Computed values

[SCAN] InAlO3 [R3c], -0.5% equibiaxial strain in (0001): electron band mass = 0.32 m_e
[PET-OMAD-S (machine-learned potential)] KHfS2 [R-3m]: ΔEf = -1.55 eV/atom
[DFT-HSE06] AgZnNbO4 [I-4], in the AgZnVO4 lattice: calculated band gap Eg = 3.63 eV
[DFT-PBEsol] CoAu7Si2 [I4/mmm] (remark: doubtful: two programs disagree under PBEsol): density of states within about 0.2 eV of the Fermi energy = 0.701 states/eV per atom
[DFT-HSE06] Sr2OTe [P4/nmm], at 4 GPa: calculated band gap Eg = 2.66 eV
[DFT-PBEsol] AlBiTe [Pnma] (remark: doubtful: it relaxed to a cell whose proportions differ from the given one's by over 8%): calculated minimum direct band gap = 0.837 eV
[DFT-r2SCAN] BaMg2GaO4F [I4/mcm]: calculated band gap Eg = 3.91 eV
[MACE-MPA-0 (machine-learned potential)] Li8TiSnO8 [Amm2]: ΔEf = -2.24 eV/atom